- Mo interstitial within a freestanding 2H-MoSe2 monolayer: HSE06 hybrid DFT stable charge state at midgap Fermi level 0.00 e, highest stable charge state 1 e, lowest thermodynamically stable charge state -1 e
- interstitial S inside the layer in free-standing monolayer TiS3: HSE06 hybrid DFT (remark: a charge is only barely stable) stable charge state at midgap Fermi level 0.00 e, highest stable charge state 1 e, lowest thermodynamically stable charge state 0.00 e
- S-substitutional Ga in freestanding ML GaS: rev-vdW-DF2 stable charge state at midgap Fermi level 0.00 e
- Sn_S defect in a free-standing 2H-MoS2 monolayer: r2SCAN+rVV10 stable charge state at midgap Fermi level 0.00 e
- interstitial vanadium inside the layer in free-standing monolayer 2H-WS2: rev-vdW-DF2 stable charge state at midgap Fermi level 0.00 e
- free-standing 2H-MoTe2 monolayer with an adsorbed Sn atom: HSE06 hybrid DFT stable charge state at midgap Fermi level 0.00 e, highest stable charge state 1 e, lowest thermodynamically stable charge state 0.00 e
- aluminum on the boron site in freestanding monolayer h-BN: dielectric-dependent range-separated hybrid r2SCAN stable charge state at midgap Fermi level 0.00 e, highest stable charge state 0.00 e, lowest thermodynamically stable charge state -1 e
- F adatom on free-standing phosphorene: dielectric-dependent range-separated hybrid r2SCAN stable charge state at midgap Fermi level 0.00 e, highest stable charge state 1 e, lowest thermodynamically stable charge state -1 e
- substitutional O on the Se site in freestanding 1T-HfSe2 monolayer: dielectric-dependent range-separated hybrid r2SCAN stable charge state at midgap Fermi level 0.00 e, only stable charge state 0.00 e
- substitutional C on the Se site of freestanding single-layer Janus MoSSe (2H phase): rev-vdW-DF2 stable charge state at midgap Fermi level 0.00 e
- H interstitial within a freestanding 2H-WSe2 monolayer: r2SCAN+rVV10 stable charge state at midgap Fermi level 1 e
- adatom of Cl on free-standing puckered monolayer SnSe: rev-vdW-DF2 stable charge state at midgap Fermi level -1 e
- Au adatom on the S side of free-standing monolayer Janus 2H-WSSe: HSE06 hybrid DFT stable charge state at midgap Fermi level 0.00 e, highest stable charge state 1 e, lowest thermodynamically stable charge state 0.00 e
- substitutional Se on the Sn site in freestanding 1T-SnSe2 monolayer: r2SCAN+rVV10 stable charge state at midgap Fermi level 0.00 e
- substitutional H on the S site in freestanding 1T-ZrS2 monolayer: r2SCAN+rVV10 stable charge state at midgap Fermi level 1 e
- an adatom of Cl on free-standing monolayer 1T-HfS2: HSE06 hybrid DFT stable charge state at midgap Fermi level -1 e, highest stable charge state 1 e, lowest thermodynamically stable charge state -1 e
- an adatom of Cl on free-standing monolayer GeS (puckered): dielectric-dependent range-separated hybrid r2SCAN stable charge state at midgap Fermi level -1 e, highest stable charge state 1 e, lowest thermodynamically stable charge state -1 e
- substrate-free 1L-GaSe with one adsorbed Se atom: dielectric-dependent range-separated hybrid r2SCAN stable charge state at midgap Fermi level 0.00 e, highest stable charge state 1 e, lowest thermodynamically stable charge state -1 e